- Dy9O5Sb5 in P4/n: r²SCAN volume-normalized absorption cross section of a small nanosphere in water (400–700 nm) 9.4 μm²/μm³, volume-normalized absorption cross section of a small nanosphere in water (700–1350 nm) 7.5 μm²/μm³